trigonal In2AsSb (space group P3m1, #156), neutral copper interstitial, 36-atom cell, from the pure elements by MACE-MPA-0+D3(BJ) (machine-learned potential) => formation energy E_f 1.31 eV
hexagonal HfSTe (space group P-6m2, #187), neutral vacant tellurium site, 24-atom cell, from the pure elements by PBE+D3(BJ) => formation energy E_f 1.93 eV
triclinic Ti6CN5 (space group P-1, #2), neutral vacant titanium site (next to 2 C and 4 N), 24-atom cell, from the pure elements by DFT (PBEsol) => formation energy E_f 5.10 eV
rhombohedral SnCdGe2Te2 (space group R3m, #160), neutral vacant tellurium site (next to 3 Sn), 24-atom cell, from the pure elements by rev-vdW-DF2 => formation energy E_f 1.06 eV
rhombohedral Zr2Hf2CN3 (space group R-3m, #166), neutral vacant zirconium site, 32-atom cell, from the pure elements by DFT (PBEsol) (remark: doubtful) => formation energy E_f 3.69 eV
orthorhombic GeSiO4 (space group Cmmm, #65), neutral vacant silicon site, 24-atom cell, from the pure elements by MACE-MPA-0 (machine-learned potential) => formation energy E_f 13.44 eV
hexagonal MnB2 (space group P6/mmm, #191), neutral hydrogen interstitial, 24-atom cell, B-rich by MACE-MPA-0 (machine-learned potential) => formation energy E_f 1.42 eV
monoclinic Ge2SSe (space group Cm, #8), neutral antisite sulfur on the selenium sublattice, 36-atom cell, from the pure elements by DFT (PBEsol) => formation energy E_f -0.07 eV
trigonal PtNa2C2 (space group P-3m1, #164), neutral vacant platinum site, 30-atom cell, from the pure elements by LAK (remark: doubtful: it includes the strain energy of another functional's geometry) => formation energy E_f 2.19 eV
MgZn4Te5 (space group Cm), neutral Te vacancy (site 3 of 5), 30-atom cell, from the pure elements by r2SCAN+D3(BJ) (remark: doubtful: it includes the strain energy of another functional's geometry) => formation energy E_f 3.66 eV
orthorhombic Sn2GeSiO8 (space group Cmm2, #35), neutral vacant oxygen site (site 2 of 4), 24-atom cell, from the pure elements by DFT (PBE) => formation energy E_f 3.66 eV
rhombohedral HfSiC2 (space group R3m, #160), neutral interstitial silicon, 28-atom cell, from the pure elements by PW91 (remark: doubtful: it includes the strain energy of another functional's geometry) => formation energy E_f 1.72 eV
InAl2BP4 (space group P3m1), neutral Al vacancy (site 2 of 2), 32-atom cell, from the pure elements by revPBE (remark: doubtful: it includes the strain energy of another functional's geometry) => formation energy E_f 3.50 eV
triclinic AlGa2As3 (space group P1, #1), neutral vacant gallium site (site 4 of 4), 24-atom cell, from the pure elements by DFT (PBEsol) (remark: doubtful) => formation energy E_f 3.29 eV
orthorhombic IrTiSi2 (space group Pmc2_1, #26), neutral vacant silicon site (next to 4 Ir, 2 Si and 3 Ti), 32-atom cell, from the pure elements by PET-OMat-S (machine-learned potential) => formation energy E_f 0.28 eV
post-perovskite IrCaO3, neutral vacant iridium site, 30-atom cell, from the pure elements by SevenNet-0 (machine-learned potential) => formation energy E_f 1.68 eV
B20 AlPt (space group P2_13, #198), neutral antisite aluminum on the platinum sublattice, 32-atom cell, Al-rich by DFT (PBEsol) => formation energy E_f -0.13 eV
cubic Ga3TiN4 (space group Pm-3m, #221), neutral interstitial nitrogen, 32-atom cell, from the pure elements by DFT (PBE) => formation energy E_f 1.89 eV
CaF2 (space group Fm-3m), neutral F interstitial, 24-atom cell, F-rich by WC => formation energy E_f 0.70 eV
cubic SnSi7 (space group P-43m, #215), neutral vacant tin site, 32-atom cell, Si-rich by AM05 (remark: doubtful: it includes the strain energy of another functional's geometry) => formation energy E_f 4.07 eV
monoclinic Sn3Ge2Si11 (space group Cm, #8), neutral antisite tin on the silicon sublattice (site 11 of 11), 48-atom cell, from the pure elements by DFT (PBE) => formation energy E_f 0.01 eV
triclinic Ga2InAs3 (space group P1, #1), neutral vacant gallium site (site 3 of 4), 24-atom cell, from the pure elements by PBE+D3(BJ) (remark: doubtful: it includes the strain energy of another functional's geometry) => formation energy E_f 2.43 eV
delta-MoN (space group P6_3mc, #186), neutral interstitial nitrogen, 32-atom cell, N-rich by DFT (PBEsol) => formation energy E_f 6.97 eV
TiMo (space group Cmmm), neutral Mo vacancy, 32-atom cell, Mo-rich by MACE-MPA-0 (machine-learned potential) => formation energy E_f 2.90 eV
HfZrCN (space group R3m), neutral Zr-on-Hf antisite, 28-atom cell, from the pure elements by DFT (PBE) => formation energy E_f 0.13 eV
rhombohedral Mg2GeSiO6 (space group R3, #146), neutral vacant oxygen site (site 2 of 2), 40-atom cell, from the pure elements by SevenNet-0 (machine-learned potential) => formation energy E_f 6.27 eV
C15 CaIr2 (space group Fd-3m), neutral Ir-on-Ca antisite, 24-atom cell, Ca-rich by DFT (PBEsol) => formation energy E_f 4.17 eV
orthorhombic ReMo3S8 (space group Pmm2, #25), neutral vacant molybdenum site (site 3 of 3), 24-atom cell, from the pure elements by SevenNet-l3i5 (machine-learned potential) (remark: doubtful: it includes the strain energy of another functional's geometry) => formation energy E_f 4.79 eV
B4 MgO, neutral vacant oxygen site, 36-atom cell, Mg-rich by PET-OMat-S (machine-learned potential) => formation energy E_f 0.93 eV
trigonal In3P2As (space group P3m1, #156), neutral vacant indium site (next to 4 P), 24-atom cell, from the pure elements by PET-OMat-S (machine-learned potential) => formation energy E_f 3.92 eV
trigonal Al2GaN3 (space group P3m1, #156), neutral vacant aluminum site (site 2 of 4), 48-atom cell, from the pure elements by DFT (PBE) => formation energy E_f 8.75 eV
orthorhombic Ti2PbSrO6 (space group Pmm2, #25), neutral interstitial oxygen, 30-atom cell, from the pure elements by MACE-MPA-0 (machine-learned potential) => formation energy E_f 0.89 eV